HSE12s predicts that Au4HfSc (C2/m) has a density of electronic states g(E) within roughly 0.2 eV on either side of the Fermi level of 0.116 states/eV per atom. DFT-LDA predicts that the NbTaW4 (10-10) surface (P-3m1) (11.7 Å film) (remark: doubtful) has a density of electronic states g(E) within roughly 0.2 eV on either side of the Fermi level of 0.697 states/eV per atom. DFT (PBEsol) predicts that the Au3Cu2In3Pd (10-10) surface (P-62m) (19.8 Å film) (remark: doubtful) has a density of electronic states g(E) within roughly 0.2 eV on either side of the Fermi level of 0.359 states/eV per atom. HSE06 hybrid DFT predicts that the Ga2Ta3Zr (110) surface (Fmm2) (4.5 Å film) has a density of electronic states g(E) within roughly 0.2 eV on either side of the Fermi level of 0.565 states/eV per atom. WC gives the Au3Pt (110) surface (P4/mmm) (8.1 Å film) a density of electronic states g(E) within roughly 0.2 eV on either side of the Fermi level of 0.451 states/eV per atom. r2SCAN+D3(BJ) predicts that GeTa2 (I4/mcm) has a density of electronic states g(E) within roughly 0.2 eV on either side of the Fermi level of 0.555 states/eV per atom. HSE06 hybrid DFT predicts that AlMg2Pt (P63/mmc) has a density of electronic states g(E) within roughly 0.2 eV on either side of the Fermi level of 0.247 states/eV per atom. r2SCAN meta-GGA predicts that the (100) surface of AgCu9 (Cmmm) (3.6 Å film) (remark: doubtful: the k-mesh, or the interpolation on it, may be too coarse) has a density of electronic states g(E) within roughly 0.2 eV on either side of the Fermi level of 0.374 states/eV per atom.